Calculations on In3GaAs4 (space group P-43m) (-0.8% uniaxial strain along [111]) with vdW-DF-cx yield a volume of 27.6 Å³/atom.
With GFN1-xTB (tight binding), we obtain for ordered W0.75Mo0.25S2 (space group #187) (-4.5% equibiaxial strain in (0001)) a volume of 15.9 Å³/atom.
With PET-OMAD-S (machine-learned potential), we obtain for Zr3TiNb2N6 (zirconium titanium niobium nitride) (space group #6) (under uniaxial strain of +2% in the [100] direction) an energy difference ΔE with respect to the unstrained lattice of 3.614 meV atom⁻¹ and a uniaxial normal stress (compression negative) of 5.204 GPa.
Calculations on a sheet of As2Sb2SeS3Te2 with HSE yield a calculated direct gap E_g,dir of 1.605 eV.
With GGA-PBEsol, we obtain for Li2FeCoO4 (lithium iron cobalt oxide) (space group #12) a min. optical phonon freq. at Γ (imag. as negative) of 97.33 cm^-1.
With GGA-PBEsol, we obtain for SrSnNbTiO6 (space group #216) (at 5 gigapascals) a density of states within about 0.2 eV of the Fermi energy of 0.256 states/eV per atom.
Calculations on MgZn2Te3 (space group Cm) with r²SCAN yield a calculated band gap of 1.83 eV.
Calculations on TaNb2PO10 (space group Pm) (on the lattice of TaNb2VO10) with TPSS yield a calculated band gap of 1.23 eV.
With PBE+D3(BJ), we obtain for Sn2PtS6 (tin platinum sulfide) (space group #164) (remark: doubtful) a directional harmonic mean hole mass ⟨1/m_h*⟩⁻¹ of 1.612 m₀.
Calculations on B4N3P (space group P-43m) with r²SCAN yield a density of 3.290 g/cc, a mean nearest-neighbour distance of 1.665 Å, a unit cell dimension a of 3.886 Å and an average B-site bond length (4 nearest neighbors) of 1.686 Å.
Calculations on ordered Mg2Si0.5Ge0.5 (space group #123) with SevenNet-l3i5 (machine-learned potential) yield a bulk modulus B_0 of 56 GPa.
With r²SCAN, we obtain for ordered AlP0.5As0.5 (space group #156) (under uniaxial strain of +0.5% in the [11-20] direction) a volume of 21.8 Å³/atom.